First-principles data

At the PET-OMat-S (machine-learned potential) level, Cd4ZnS5 [I-4] shows a Voigt–Reuss–Hill shear modulus of 20.46 GPa, a modulus of elasticity (Hill average) of 54.69 GPa, an elastic stiffness coefficient c11 of 77.86 GPa, an elastic stiffness coefficient c12 of 41.71 GPa, an elastic stiffness coefficient c13 of 47.78 GPa and an elastic stiffness coefficient c33 of 72.12 GPa.
At the revPBE0 level, Cs₂MgBr₄ [I4/mmm] shows a Voigt–Reuss–Hill shear modulus of 6.44 GPa, a modulus of elasticity (Hill average) of 16.38 GPa, an elastic stiffness coefficient c11 of 23.62 GPa, an elastic stiffness coefficient c12 of 6.39 GPa, an elastic stiffness coefficient c13 of 6.82 GPa and an elastic stiffness coefficient c33 of 20.90 GPa.
According to PET-OMat-S (machine-learned potential), MgMnF₄ [C2/c] has a Voigt–Reuss–Hill shear modulus of 35.16 GPa, a modulus of elasticity (Hill average) of 91.60 GPa, a Poisson's ratio (Voigt–Reuss–Hill average) of 0.303, a longitudinal wave velocity of the polycrystalline aggregate of 5.891 km/s, a speed of sound (shear waves, polycrystal) of 3.134 km/s and a Θ_D (elastic) of 455.4 K.
At the MACE-MPA-0+D3(BJ) (machine-learned potential) level, copper metagermanate [C2/m] (remark: not the ground state) shows a Voigt–Reuss–Hill shear modulus of 27.68 GPa, a modulus of elasticity (Hill average) of 68.40 GPa and a Poisson's ratio (Voigt–Reuss–Hill average) of 0.236.
At the PET-OMat-S (machine-learned potential) level, Ir₁₀NiPd [I4/mmm] shows a Voigt–Reuss–Hill shear modulus of 173.1 GPa, a modulus of elasticity (Hill average) of 434.6 GPa, a highest Gamma-point phonon wavenumber of the calculated cell of 211.2 cm-1, a mixing energy relative to Ir₅Ni and Ir₅Pd in the P4/mmm structure of 9.003 meV/atom, a Poisson's ratio (Voigt–Reuss–Hill average) of 0.255 and a longitudinal wave velocity of the polycrystalline aggregate of 5.109 km/s.
At the GGA-PBEsol level, Pb₂SnSSe₂ [P3̄m1] shows a Voigt–Reuss–Hill shear modulus of 31.58 GPa, a modulus of elasticity (Hill average) of 79.74 GPa, an elastic stiffness coefficient c11 of 96.07 GPa, an elastic stiffness coefficient c12 of 28.38 GPa, an elastic stiffness coefficient c13 of 43.48 GPa and an elastic stiffness coefficient c33 of 80.78 GPa.
At the MACE-MPA-0 (machine-learned potential) level, SnSiGe₂Se₈ [C2] shows a Voigt–Reuss–Hill shear modulus of 10.38 GPa, a modulus of elasticity (Hill average) of 25.93 GPa, a highest Gamma-point phonon wavenumber of the calculated cell of 382.1 cm-1, a mixing energy relative to SnGe₃Se₈ and SnSi₃Se₈ in the C2 structure of 1.160 meV/atom, a Poisson's ratio (Voigt–Reuss–Hill average) of 0.249 and a longitudinal wave velocity of the polycrystalline aggregate of 2.681 km/s.
At the PET-OMat-S (machine-learned potential) level, InGa₆P₂N₂Sb₃ [Cm] shows a Voigt–Reuss–Hill shear modulus of 29.28 GPa, a modulus of elasticity (Hill average) of 75.85 GPa, a highest Gamma-point phonon wavenumber of the calculated cell of 530.5 cm-1, a Poisson's ratio (Voigt–Reuss–Hill average) of 0.295, a longitudinal wave velocity of the polycrystalline aggregate of 4.307 km/s and a speed of sound (shear waves, polycrystal) of 2.321 km/s.